First-principles data

Ti(CH3)Cl3(ads) → Ti(CH3)Cl2(ads) + Cl(ads) on Al3Ti(110) (Al termination, Al precoverage 17.1 nm⁻²), 1.4 nm² cell; RPBE//rev-vdW-DF2 (remark: the clean surface was searched harder than the layer; DFT didn't follow the whole path; it binds differently on the clean surface); ΔΔE_TS (covered − clean, each vs. gas phase) 1.14 eV
amorphous InGaZnO4, O atom (neighbours In at 2.11 Å (which has 6 O), In at 2.11 Å (5 O), In at 2.15 Å (6 O); 2.52 Å from the defect) at an O vacancy holding one H (charge -1; as H on metal; the missing O was bonded to 2 In and 2 Zn; nearest metals Zn at 1.8 Å, Zn at 2.0 Å, In at 2.1 Å, In at 2.6 Å and Zn at 3.8 Å); LAK ΔSCF on r2SCAN geometries (remark: not checked against measurements; a learned potential made the glass; it may ionize in a larger cell; metals trap two of the electrons, and in HSE06 such forms are almost never as stable as charge +1; without the cell's charged background, about 0.2 eV higher per unit of positive charge); O 1s chemical shift in binding energy, referenced to the average of all O sites in the defect-free film -1.01 eV
CHCHNH2 adsorbed on Co/Si-terminated CoSi2(110); RPBE//rev-vdW-DF2 (remark: the same calculation in rev-vdW-DF2 missed its lab check); formation energy (gas-phase references: CH4, NH3, H2) 2.72 eV
surface-fluorinated rutile-type SnO2(110) with an areal F density of 9.3 nm⁻², top Sn atom (originally bonded to 5 O and 1 F) carrying 1 py (py = pyridine), 1.29 nm² cell; r2SCAN+rVV10 (remark: a state may be metastable; sensitive to the slab's thickness); q_Bader(Sn) 2.55 e; total Bader charge of the ligands 0.22 e; outward shift of the Sn atom 0.14 Å; minimum bond length of the Sn atom to the surface 2.01 Å; remaining surface coordination of the Sn atom, ligands excluded 5
Be-doped polar orthorhombic ZrO2 (Pca2₁) with Be on 3.12% of cation sites and charge-compensating vacancies on 1.56% of O sites, (001) film at -2% biaxial strain, one quasi-random Zr31BeO63 cell, uniform polarization reversal through the tetragonal structure; r2SCAN+rVV10; V/N_cation at the transition state 33.07 Å^3; calculated bandgap (at the transition state) 4.34 eV
amorphous Ga-Zn mixed oxide with a molar Ga-to-Zn ratio of 1:2, Zn atom (bonded to 4 O; 3.44 Å from the defect) at interstitial H (charge -1; as a hydroxyl; nearest metals Ga at 2.3 Å, Zn at 2.4 Å, Ga at 2.6 Å, Ga at 2.7 Å and Zn at 2.8 Å); HSE06 on r2SCAN geometries (remark: such values missed their lab check; a learned potential made the glass; it may ionize in a larger cell; metals trap two of the electrons, and in HSE06 such forms are almost never as stable as charge +1); ⁶⁷Zn quadrupolar coupling constant C_Q 18.6 MHz
interstitial W in amorphous Si4O5N2, charge 0, mean over cells' lowest sites; r2SCAN (remark: not checked against measurements; a learned potential made the glass); formation energy in the W-rich limit (bulk W reference) 4.10 eV; insertion energy relative to an isolated W atom -3.82 eV
amorphous In-Ga oxide (In:Ga = 1:2), O atom (neighbours Ga at 1.95 Å (which has 5 O), In at 2.14 Å (5 O), In at 2.23 Å (6 O)), defect-free, quenched sample 5, 1 eV broadening, energy scale calibrated to ZnO's measured peak; r2SCAN with half a core hole (remark: such values missed their lab check; a learned potential made the glass); O K-edge absorption onset at a cross section of 0.25 Mb 531.21 eV; centroid energy of the O K-edge absorption spectrum between 528 and 548 eV 538.52 eV; energy of the 1st of 2 peaks in the oxygen K-edge X-ray absorption spectrum 534.5 eV; O K-edge photoabsorption peak location (no. 2 of 2) 538.6 eV
Mo(110) + 0.5 ML O (3-fold hollow, 2×1), one impact of a neutral 50 eV Ar atom, incident at 55° from the normal, on a line that passes 1.28 Å from O 1.1 Å above the top and 1.56 Å from Mo at the top, slab at 0 K, at the moment of the greatest force on the projectile; PBEsol on r2SCAN geometries (remark: not checked against measurements; one trajectory, not a mean); potential energy relative to the slab at rest and the projectile at infinity 10.83 eV
β-Ga2O3 (C2/m), N on O's site next to a vacancy of Ga, on the Ga site with 4 O neighbours at a mean 1.84 Å and the O site with 3 Ga neighbours at a mean 1.91 Å, net spin 1 μB at charge +3 and 0 μB at charge +2, in a metastable form at charge +2; r2SCAN (remark: one charge is never the lowest (negative U); the same atoms are lower as another defect; it has rearranged away from the named sites; such values missed their lab check); ħΩ (charge +3, +3/+2 configuration coordinate) 81 meV; ΔE_rel at q = +2, initial geometry q = +3 2.20 eV; Huang–Rhys S of the final charge state +2 after a vertical transition at the geometry of charge state +3 48; ħΩ (charge +2, +3/+2 configuration coordinate) 43 meV
AlN (P6_3mc, no. 186), recoiling Al atom, wurtzite structure, bonded to 4 N, 192-atom cell at 0 K, kicked along [-0.52 1 -0.48 0.13], 41° from pointing at a bonded neighbour, on a line that passes 0.4 Å from the Al atom 3.1 Å ahead, one trajectory after a recoil of 61.6 eV; HSE06 on r2SCAN geometries (remark: not checked against measurements); excess energy of the relaxed damaged cell over the undamaged cell 11.56 eV
reaction Hf(NH3)Cp2Cl2* → Hf(HCl)(NH2)Cp2Cl* on Hf/N-terminated HfN(100); harmonic transition-state theory on RPBE//rev-vdW-DF2 (remark: the barrier may be far too high, as the path may not begin at the reactant's lowest pose; only an estimate, as no saddle converged); base-10 logarithm of the forward reaction rate constant in s⁻¹ at 200 °C -11.9; base-10 logarithm of the forward reaction rate constant in s⁻¹ at 300 °C -7.5; base-10 logarithm of the forward reaction rate constant in s⁻¹ at 400 °C -4.4
HfO2 (amorphous, 6.7 surface OH per nm²), Cl atom (in Cl4Ta; bonded to Ta; one of 2 alike) of the adsorbed product of the step O-H* + TaCl5 → O-TaCl4* + HCl, coverage 0.84 per nm²; PBEsol ΔSCF on r2SCAN+rVV10 geometries (remark: not checked against measurements; one small patch, and a learned potential made the glass; the product may have lower forms); EB(Cl 2p3/2) minus mean EB of the 5 Cl bonded to Ta in gaseous TaCl5 -2.53 eV
CuAl2 (I4/mcm), Co migration by the vacancy mechanism, starting from Co on Al's site and a vacancy of Al, whose lowest pair has Co moved to Cu's site; r2SCAN (remark: not checked against measurements; the host rearranges differently round the pair and the lone vacancy); impurity–vacancy binding energy (positive if attractive) 0.31 eV
amorphous 1:3:6 indium-gallium-zinc oxide, 21 non-hydroxyl O atoms (those within 4 Å of the defect) at an O vacancy holding two H (charge +2; as one H on metal and a hydroxyl; the missing O was bonded to 2 Ga and 1 Zn; nearest metals Ga at 1.8 Å, Ga at 1.9 Å, Zn at 2.6 Å, Zn at 3.2 Å and Ga at 3.4 Å); r2SCAN (remark: not checked against measurements; a learned potential made the glass; without the cell's charged background, about 0.2 eV higher per unit of positive charge); mean initial-state O 1s core-level shift (CLS) in binding energy vs. the same atoms without the defect 0.20 eV
ZnTe (F-43m) with P on 6.25% of the Te sites (1.1×10²¹ cm⁻³), periodic array of neutral dopants, at the undoped r2SCAN+rVV10 lattice, no spin-orbit coupling; HSE06 on r2SCAN geometries (remark: this method missed its lab check); shift of the absorption onset to higher energy on adding as many holes to the rigid bands of the undoped host 0.465 eV; optical m* (undoped host, RBA, same hole density p) 0.533 m_e; unscreened intraband plasma energy ħω_p of the dopant-free host with the Fermi level rigidly shifted to the same hole density 1.70 eV
amorphous In-Ga oxide (In:Ga = 3:1), O atom (neighbours Ga at 1.81 Å (which has 4 O), In at 2.09 Å (6 O), In at 2.13 Å (5 O)), defect-free, quenched sample 6, 1 eV broadening, energy scale calibrated to ZnO's measured peak; r2SCAN with a full core hole (remark: such values missed their lab check; a learned potential made the glass); oxygen K-edge absorption peak energy (5th of 5 peaks) 547.1 eV
silanol-terminated SiO2 (α-cristobalite, (101) face) with 4.9 single ≡Si–OH sites per nm², Si atom (in C8H24GeO2SbSi2; bonded to 3 C and Sb; one of 2 alike) of the adsorbed product of the step O-Ge(OMe)3* + Sb(SiMe3)3 → O-Ge(OMe)2(Sb(SiMe3)2)* + SiMe3(OMe) (earlier: Ge(OMe)4 binds at O-H and loses OMe as MeOH), coverage 0.61 per nm²; HSE06 ΔSCF on r2SCAN+rVV10 geometries (remark: not checked against measurements; the product may have lower forms; less sure, as electrons probably drifted into a level that the hole pulls down); core-level Si 2p3/2 binding-energy shift (relative to Si bonded to 3 C and Sb in gaseous Sb(SiMe3)3) 0.52 eV
isolated Zn adatom on H-terminated Ge(100)-(2×1) (one H per dimer atom); PBEsol (remark: the same calculation in r2SCAN+rVV10 missed its lab check on barriers); lowest hopping diffusion barrier 0.236 eV; second-lowest directional hopping barrier for surface diffusion 0.261 eV
amorphous In-Ga mixed oxide with a molar In-to-Ga ratio of 2:1, O atom (bonded to 3 In; 2.88 Å from the defect) at an O vacancy holding one H (charge -1; as H on metal; the missing O was bonded to 2 In and 1 Ga; nearest metals Ga at 1.8 Å, In at 2.0 Å, In at 2.4 Å, In at 3.4 Å and In at 3.5 Å); HSE06 on r2SCAN geometries (remark: such values missed their lab check; a learned potential made the glass; it may ionize in a larger cell; metals trap two of the electrons, and in HSE06 such forms are almost never as stable as charge +1; includes a lasting rearrangement of the glass); C_Q(¹⁷O) 5.19 MHz
2H-MoS2 (P63/mmc) with Si on 2.08% of the S sites (7.7×10²⁰ cm⁻³), bulk layered crystal, periodic array of neutral dopants, at the undoped r2SCAN+rVV10 lattice, no spin-orbit coupling; LAK on r2SCAN+rVV10 geometries (remark: not checked against measurements); v/v0 of the valence band, unfolded, at the energy one hole per dopant would reach 0.74; fraction of spectral weight preserved in the unfolded valence band at the energy that one hole per impurity atom would reach 67 %; share of the band on Si in the valence band at the level that one hole per dopant would reach 3.7 %; share of the band on the replaced atom before doping, valence band, at the level that one hole per dopant would reach 0.6 %
amorphous Ga-Zn mixed oxide with a molar Ga-to-Zn ratio of 1:5, O atom (neighbours Zn at 1.93 Å (which has 4 O), Zn at 1.98 Å (4 O), Zn at 1.99 Å (3 O), Zn at 2.23 Å (4 O); 3.94 Å from the defect) at an O vacancy (charge +2; the missing O was bonded to 4 Zn; nearest metals Zn at 2.0 Å, Zn at 2.2 Å, Zn at 2.6 Å, Zn at 2.9 Å and Zn at 3.3 Å); HSE06 on r2SCAN geometries (remark: such values missed their lab check; a learned potential made the glass); C_Q(¹⁷O) -2.14 MHz; asymmetry parameter η of the electric field gradient tensor 0.56
OsAl (Pm-3m), Sb migration by the vacancy mechanism, on Os's site, paired with a vacancy of Os, rich limits set by the pure elements or spontaneous vacancies, ignoring other compounds; RPBE on r2SCAN geometries (remark: the same calculation in r2SCAN missed its lab check; an upper bound; diffusion in real samples may be far faster); Q with thermal equilibrium vacancies (Os-rich limit) 3.93 eV; Q with thermal equilibrium vacancies (Al-rich limit) 3.20 eV
zinc blende GaAs, Si_{As}–V_{As}, charge -1, spin 1/2, about C1 symmetry, nucleus: Ga with 3 As at 2.50 to 2.62 Å and 1 Ga at 2.90 Å, 3.58 Å from the atom with the most spin; r2SCAN on HSE06 geometries (remark: this charge is never the stable one; rough, as it's sensitive to the k-mesh; the isotropic part lacks core polarization; in a test radical the isotropic part was over 25% off the all-electron value); A_iso(⁶⁹Ga) 236 MHz; ⁶⁹Ga anisotropic hyperfine parameter b (A∥ = a + 2b) 9.12 MHz
bare Si(100), with buckled dimers (p(2×2)), one impact of a neutral 25 eV Br atom, incident along the normal, on a line that passes 1.79 Å from Si at the top and 0.84 Å from Si 1.4 Å below the top, slab at 0 K, depths below the host's highest atom, negative above it; r2SCAN molecular dynamics (remark: one trajectory, not a mean); potential energy change at 1.1 fs -0.64 eV; potential energy change at 9.1 fs -1.09 eV; potential energy change at 17 fs -1.82 eV; potential energy change at 24.8 fs -2.37 eV; potential energy change at 32.6 fs -0.56 eV; potential energy change at 38.5 fs 1.65 eV
bare GaN(10-10), band of the rock of CH3 bonded to N (mixed with the antisymmetric N-C stretch of CH3 bonded to N; the 2nd highest in wavenumber of 3 such; 10 modes per cell) at the reacting site after the step Hf(NMe2)4 → Hf(NMe2)3* + NMe2*, 1.0 nm² cell; PBEsol (remark: not checked against measurements; the product may have lower forms; rough, from few k-points); sum of the two in-plane components of the infrared intensity per cell 130 km/mol
intermediate in the aqueous cleavage of the Si-C bond of Si(OH)3-CH3 (a cluster model of a low-k organosilicate) by HF, 1 further explicit water, etchant at 1 mol/L, associative path; at this point: adduct; ωB97M-V/SMD//B3LYP-D4; Wiberg bond order between the central Si and the leaving C 0.69; q_IAO(central Si) 1.84 e; IAO charge on the leaving C -0.97 e; Wiberg bond order of the new Si–F bond 0.43
pristine (111) facet of Ag, ordered monolayer of the phosphonic acid C10H6F17O3P (R-PO(OH)2 → RPO3* + H2, R = 1H,1H,2H,2H-perfluorodecyl), 2.78 molecules per nm², 1 per cell; r2SCAN+rVV10 on rev-vdW-DF2 geometries (remark: not checked against measurements); energy change per molecule on reaction of the gas with the uncoated surface (negative if energy is released) -1.05 eV; bare-substrate work function 4.53 eV
gaseous Y(vinyl)Cl2, name: dichloro(vinyl)yttrium; G0W0@ωB97X-D3(BJ)//ωB97X-D3(BJ) (remark: not checked against measurements); binding energy of occupied level 13 counted down from the HOMO, degenerate levels counted once 33.4 eV
CH3CCHCCH2 surface species on a Ni2Al3(10-11) slab with aluminum termination; r2SCAN+rVV10//rev-vdW-DF2 (remark: the same calculation in rev-vdW-DF2 missed its lab check); formation energy (reference species: CH4(g), H2(g)) 4.83 eV
W (Im-3m, no. 229), complex of vanadium on a lattice site and a single vacancy, in the lowest form on its migration path; RPBE (remark: a rival form or path lies close; the same calculation in PBEsol missed its lab check); V_rel -7.8 Å^3
amorphous 4:1:1 indium-gallium-zinc oxide, Ga atom (bonded to 4 O; 3.73 Å from the defect) at an O vacancy (charge +2; the missing O was bonded to 2 In and 1 Ga; nearest metals In at 2.0 Å, Ga at 2.1 Å, In at 2.7 Å, Zn at 3.1 Å and Ga at 3.1 Å); r2SCAN (remark: not checked against measurements; a learned potential made the glass; without the cell's charged background, about 0.2 eV higher per unit of positive charge; with the core hole its sign may differ); initial-state contribution to the Ga 1s binding energy shift from the average over Ga atoms in the defect-free film 0.03 eV; change in the atom's initial-state Ga 1s binding energy on introducing the defect -0.14 eV